{"compound": "ordered PtGe0.5Si0.5", "space_group": "Pm", "method": "LDA", "DOS near E_F (about ±0.4 eV) [states/eV per atom]": 0.275}
{"compound": "Ti2Mo2CN", "space_group": "I-4m2", "system": "(100) surface, 4.2 Å film", "method": "GGA-PBE", "DOS near E_F (about ±0.2 eV) [states/eV per atom]": 0.747}
{"compound": "LuOs2Si2(100)", "space_group": "I4/mmm", "system": "8.2 Å thick film", "method": "PET-OMAD-S (machine-learned potential)", "surface formation energy [J/m2]": 2.47}
{"compound": "ordered Mg0.2Cd0.6Hg0.2Te", "space_group": "Imm2", "method": "MACE-MPA-0 (machine-learned potential)", "formation enthalpy [eV per atom]": -0.51}
{"compound": "zinc-blende GaP", "space_group": "F-43m", "experiment": "longitudinal speed of sound = 6.32 km/s (298 K), transverse speed of sound = 3.75 km/s, Debye temperature = 450 K (zincblende, 0 K)", "method": "LDA", "isotropic aggregate V_P [km s⁻¹]": 6.242, "v_t (polycrystal) [km s⁻¹]": 3.647, "Debye temperature derived from elastic moduli [K]": 445.7}
{"compound": "alpha-SnSe", "space_group": "Pnma", "system": "atomically thin sheet, 1-layer-thick film", "method": "PET-OMAD-S (machine-learned potential)", "remark": "doubtful: it includes the strain energy of another functional's geometry", "formation enthalpy [eV per atom]": -0.35}
{"compound": "Hf3MoN2", "space_group": "Amm2", "method": "LAK", "DOS near E_F (about ±0.4 eV) [states/eV per atom]": 0.422}
{"compound": "InGaAlSb3(11-20)", "space_group": "P3m1", "system": "9.0 Å thick film", "method": "GGA-PBE", "average nearest-neighbour interatomic distance [Å]": 2.713, "distance between the top and bottom atomic planes of the slab [Å]": 7.750, "minimum distance between any two atoms [Å]": 2.675}
{"compound": "1T-NbSe2", "space_group": "P-3m1", "system": "atomically thin sheet, 1-layer-thick film", "method": "r²SCAN", "DOS near E_F (about ±0.2 eV) [states/eV per atom]": 0.666}
{"compound": "HfPtGe2", "space_group": "Pmn2_1", "method": "optB86b-vdW", "DOS near E_F (about ±0.2 eV) [states/eV per atom]": 0.367}
{"compound": "TaCuAl", "space_group": "Amm2", "system": "neutral V_Ta (next to 5 Al, 7 Cu and 4 Ta), 36-atom supercell", "method": "GGA-PBEsol", "DOS near E_F (about ±0.4 eV) [states/eV per atom]": 0.549}
{"compound": "cubic perovskite RbMgF3", "system": "neutral V_Mg, 35-atom supercell", "method": "GGA-PBE", "average outward relaxation of the first-neighbor shell around the defect [Å]": 0.257, "largest displacement magnitude among host-lattice atoms [Å]": 0.259}
{"compound": "Sn2PtSe6", "space_group": "P-3m1", "system": "Al_Sn, substitution level 1/8", "method": "PBE+D3(BJ)", "remark": "doubtful", "net spin magnetic moment per cell [μB]": 0.440, "highest spin magnetic moment among all atomic sites [μB]": 0.024}
{"compound": "ordered Sn0.25Ge0.125Si0.625", "space_group": "Cm", "system": "As_Si (site 8 of 10), substitution level 1/30", "method": "GGA-PBEsol", "a [Å]": 7.061, "cell length b [Å]": 4.077, "unit cell dimension c [Å]": 26.60, "avg. dopant–NN distance (4 neighbors) [Å]": 2.574, "ΔV/V (per-atom volumes) [%]": 0.593}
{"compound": "wurtzite GaAs(10-10)", "system": "10.3 Å thick film", "method": "r²SCAN", "average nearest-neighbour interatomic distance [Å]": 2.416, "distance between the top and bottom atomic planes of the slab [Å]": 8.581, "minimum distance between any two atoms [Å]": 2.356}
{"compound": "MoS2", "system": "neutral V_Mo in a sheet, +1.5% in-plane biaxial strain, 36-atom supercell, S-rich conditions", "method": "LDA", "defect formation energy [eV]": 4.56}
{"compound": "zinc-blende InP(110)", "system": "8.4 Å thick film", "experiment": "bulk InP (cubic (-43m), F-43m): band gap = 1.35 eV", "method": "HSE06@PBE", "theoretical band gap [eV]": 1.79}
{"compound": "RbLuOS", "space_group": "R3m", "method": "GGA-PBE", "C33 [GPa]": 110.0, "C44 [GPa]": 24.62}
{"compound": "KMnFeAs2(110)", "space_group": "Cmme", "system": "4.9 Å thick film", "method": "GGA-PBEsol", "DOS near E_F (about ±0.2 eV) [states/eV per atom]": 0.663, "spin polarization around the Fermi energy [%]": -20.31, "highest spin magnetic moment among all atomic sites [μB]": 2.573}
{"compound": "MnP-type PdGe(010)", "system": "7.0 Å thick film", "method": "r²SCAN", "DOS near E_F (about ±0.4 eV) [states/eV per atom]": 0.400}
{"compound": "AuInTe2(11-20)", "space_group": "R3m", "system": "6.9 Å thick film", "method": "GGA-PBE", "surface formation energy [J/m2]": 0.19}
{"compound": "Co4AlFe3", "space_group": "Im-3m", "method": "LDA", "mean atomic volume [Å³/atom]": 10.7}
{"compound": "ordered Ge0.5Sn0.25Si0.25O2", "space_group": "Pm", "method": "GGA-PBEsol", "conduction-band effective mass [m0]": 0.26}
{"compound": "BiSbI6", "space_group": "R3", "method": "LDA", "remark": "doubtful: it includes the strain energy of another functional's geometry", "ΔE_mix vs. R-3 BiI3 and R-3 SbI3 [meV/atom]": 0.372}